DFT results

When Ti6CN (P-31c, no. 163) is calculated with DFT-r2SCAN, the one-dimensional r.m.s. amplitude of vibration of titanium atoms at 0 K is 0.043 Å, the one-dimensional r.m.s. amplitude of vibration of carbon atoms at 0 K is 0.055 Å and the one-dimensional r.m.s. amplitude of vibration of nitrogen atoms at 0 K is 0.053 Å.
When electrons in ScSb3S6 (P21/m) is calculated with r2SCAN+SOC (remark: The undoped crystal's own electrons and holes change the coefficient by 10 μV/K or more up to 10¹⁸ per cm³ at 900 K, and the second set's often at heavier doping and lower temperature too. Those values hang on the gap, and on giving electrons and holes the same relaxation time. r2SCAN usually makes a gap too narrow. HSE06 gives these bands a gap of 1.38 eV), the Seebeck coefficient S at T = 600 K and doping concentration 1e+18 cm⁻³ is -575 μV K⁻¹, the Seebeck coefficient S at T = 600 K and doping concentration 1e+19 cm⁻³ is -377 μV K⁻¹, the Seebeck coefficient S at T = 600 K and doping concentration 1e+20 cm⁻³ is -183 μV K⁻¹ and the Seebeck coefficient S at T = 600 K and doping concentration 1e+21 cm⁻³ is -44 μV K⁻¹.